Calculated properties

| formula | symmetry | theory | remark | energy of mixing from AgAuAl2 and PtAuAl2 in the P-1 structure [meV/atom] |
|---|---|---|---|---|
| Al8Au4PtAg3 | P1, No. 1 | MS1 | doubtful: it includes the strain energy of another functional's geometry | 3.434 |